Calculated properties

| compound | symmetry | method | plasma energy [eV] | root-mean-square Fermi velocity [×10⁵ m/s] | ρ·λ [×10⁻¹⁶ Ω m²] | lowest plasma frequency ωp [eV] | largest intraband plasma frequency [eV] | ρλ along the most favorable axis [×10⁻¹⁶ Ω m²] |
|---|---|---|---|---|---|---|---|---|
| trigonal BaV2SbO8 | No. 147 | r2SCAN+U | 0.68 | 1.09 | 158 | 0.45 | 0.77 | 126 |
| orthorhombic ScHf5Zr2 | No. 42 | DFT (r2SCAN) | 3.50 | 4.15 | 17.3 | 3.13 | 3.73 | 15.9 |
| orthorhombic Tm3Cu4Sn4 | No. 71 | DFT (r2SCAN) | 3.23 | 6.44 | 32.5 | 2.57 | 3.93 | 23.5 |
| orthorhombic RhPdP | No. 62 | DFT (r2SCAN) | 2.53 | 4.28 | 34.9 | 2.39 | 2.63 | 30.8 |
| rhombohedral Y4CuAg2Al | No. 166 | DFT (r2SCAN) | 3.49 | 3.89 | 17.1 | 3.47 | 3.53 | 17.1 |
| hexagonal ordered Cr2In0.5Ga0.5N | No. 187 | DFT (r2SCAN) | 1.52 | 2.09 | 52.5 | 1.33 | 1.61 | 48.4 |
| triclinic Mg4IrSn | No. 2 | DFT (r2SCAN) | 2.41 | 3.86 | 36.4 | 2.03 | 2.80 | 28.9 |
| tetragonal Ba2NiAgN | No. 123 | DFT (r2SCAN) | 3.29 | 4.85 | 22.9 | 2.86 | 4.02 | 14.5 |